Y₂SiO₄(CO₃) (P-1), silicon–yttrium anti-site defect pair, charge: 0; DFT-r2SCAN (remark: ends as another defect, in which an exchanged atom lies far from the site that it was given); energy to exchange two nearby atoms 6.44 eV
Ti₇NbN₈ (Fm-3m), niobium–titanium anti-site defect pair, charge: 0; DFT-r2SCAN; energy to exchange two nearby atoms -0.06 eV
cristobalite-type BPO4 (I-4), O and P on each other's sites, charge: 0; DFT-r2SCAN (remark: ends as another defect, in which an exchanged atom lies far from the site that it was given); energy to exchange two nearby atoms 13.85 eV
Ca₃Rh₂Ga₃ (Pnma), gallium–rhodium anti-site defect pair, charge: 0; DFT-r2SCAN; energy to exchange two nearby atoms 1.23 eV
Zr₃Al₃N (Fd-3m), aluminum–zirconium anti-site defect pair, charge: 0; DFT-r2SCAN; energy to exchange two nearby atoms 3.02 eV
Sc₂GeTe₄ (C2/m), germanium–scandium anti-site defect pair, charge: 0; r²SCAN+rVV10; energy to exchange two nearby atoms -0.07 eV
TiAsTe (Immm), arsenic–tellurium anti-site defect pair, charge: 0; DFT-r2SCAN; energy to exchange two nearby atoms 0.97 eV
ordered W₀.₈₇₅Mo₀.₁₂₅ (Im-3m), molybdenum–tungsten anti-site defect pair, charge: 0; DFT-r2SCAN; energy to exchange two nearby atoms 0.00 eV